First-principles data

compound & space group & system & method & remark & result \\
\hline
Sc2Zr3C4 & C2/m & - & HSE06 & - & density of states within about 0.2 eV of the Fermi level 0.281 states/eV per atom \\
TiNbGe & I4/mmm & - & HSE06 & - & density of states within about 0.2 eV of the Fermi level 0.432 states/eV per atom \\
BaRh2In5 (010) surface & Immm & 11.7 Å thick & r2SCAN & - & density of states within about 0.2 eV of the Fermi level 0.572 states/eV per atom \\
Sc4TiIn5 & P4/mmm & - & r2SCAN & doubtful: two programs disagree under PBEsol & density of states within about 0.2 eV of the Fermi level 0.558 states/eV per atom \\
TaCrB4 (11-20) surface & P6/mmm & 4.6 Å thick & PBEsol & - & density of states within about 0.2 eV of the Fermi level 0.335 states/eV per atom; spin polarisation near the Fermi level 2.68 %; largest spin moment on one atom 0.289 μB \\
fcc nickel (111) surface & - & 6.0 Å thick & PBEsol & - & density of states within about 0.2 eV of the Fermi level 1.912 states/eV per atom; spin polarisation near the Fermi level -83.44 %; largest spin moment on one atom 0.681 μB \\
Ca4Ga2Al & R-3m & - & PBEsol & - & density of states within about 0.2 eV of the Fermi level 0.563 states/eV per atom \\
Cr2MoVN4 (11-20) surface & P-6m2 & 4.1 Å thick & r2SCAN & - & density of states within about 0.2 eV of the Fermi level 0.479 states/eV per atom \\
PdNi2Al3 (101) surface & P4/mmm & 11.1 Å thick & HISS & - & density of states within about 0.2 eV of the Fermi level 0.304 states/eV per atom \\
Hf2FeIn (110) surface & P4/mmm & 8.6 Å thick & WC & - & density of states within about 0.2 eV of the Fermi level 0.892 states/eV per atom \\
PtPd3 (11-20) surface & P-6m2 & 4.1 Å thick & optB88-vdW & - & density of states within about 0.2 eV of the Fermi level 2.345 states/eV per atom \\
LaO2 & P-1 & - & HSE06 & - & density of states within about 0.2 eV of the Fermi level 0.350 states/eV per atom \\
TiV4Cr & C2/m & (010) surface, 8.3 Å film & r2SCAN & - & density of states within about 0.2 eV of the Fermi level 1.231 states/eV per atom \\
MgPd4Sn2 & R-3m & - & PBEsol & - & density of states within about 0.2 eV of the Fermi level 0.470 states/eV per atom \\
CrRu3 (001) surface & Pmmn & 9.2 Å thick & PBEsol & - & density of states within about 0.2 eV of the Fermi level 0.997 states/eV per atom \\
V4Al5 (001) surface & I4/mmm & 7.1 Å thick & r2SCAN & - & density of states within about 0.2 eV of the Fermi level 0.696 states/eV per atom \\
La5NS4 & R-3m & (11-20) surface, 6.0 Å film & r2SCAN & - & density of states within about 0.2 eV of the Fermi level 0.512 states/eV per atom \\
Ru3B (110) surface & Cmcm & 5.3 Å thick & PBEsol & - & density of states within about 0.2 eV of the Fermi level 1.088 states/eV per atom \\
CaRuGa2 (001) surface & Pnma & 8.8 Å thick & PBEsol & - & density of states within about 0.2 eV of the Fermi level 0.611 states/eV per atom \\
Nb5CrMn4 & P4/mmm & - & r2SCAN & - & density of states within about 0.2 eV of the Fermi level 0.415 states/eV per atom; spin polarisation near the Fermi level -31.79 %; largest spin moment on one atom 1.086 μB \\
Zr4N & Cmce & - & r2SCAN+rVV10 & - & density of states within about 0.2 eV of the Fermi level 0.651 states/eV per atom \\
HfCoAs (010) surface & Pnma & 9.4 Å thick & PBEsol & - & density of states within about 0.2 eV of the Fermi level 0.702 states/eV per atom \\
Co4AgSe8 (001) surface & F-43m & 14.9 Å thick & HSE06 & - & density of states within about 0.2 eV of the Fermi level 0.302 states/eV per atom \\
Ba2Au & I4/mcm & (100) surface, 11.8 Å film & PBEsol & - & density of states within about 0.2 eV of the Fermi level 0.806 states/eV per atom \\
SrTl3 & Pm-3m & - & optB88-vdW & - & density of states within about 0.2 eV of the Fermi level 0.634 states/eV per atom; mean Fermi velocity 8.160 10⁵ m/s \\
YAg2Al2 (110) surface & P4/nmm & 6.4 Å thick & PBEsol & doubtful & density of states within about 0.2 eV of the Fermi level 0.677 states/eV per atom \\
MgLaCu2Al & I-4m2 & - & HSE06 & - & density of states within about 0.2 eV of the Fermi level 0.665 states/eV per atom \\
Au3ZnSn3 (0001) surface & R-3 & 11.5 Å thick & HSE06 & - & density of states within about 0.2 eV of the Fermi level 0.350 states/eV per atom \\
Ti2TaMo3 & - & slab model of the (110) surface, approximately 9 Å thick, with Nb on the outermost Ti sites & HSE06 & - & density of states within about 0.2 eV of the Fermi level 0.583 states/eV per atom \\
PtNi2Cu3 (010) surface & Cm & 5.2 Å thick & HSE03 & - & density of states within about 0.2 eV of the Fermi level 0.279 states/eV per atom; spin polarisation near the Fermi level -0.63 %; largest spin moment on one atom 1.022 μB \\
Nb3Cr & Fm-3m & - & LDA & - & density of states within about 0.2 eV of the Fermi level 1.277 states/eV per atom; mean Fermi velocity 4.805 10⁵ m/s \\
TaPt2 (110) surface & I4/mmm & 7.2 Å thick & HSE03+SOC & - & density of states within about 0.2 eV of the Fermi level 0.501 states/eV per atom \\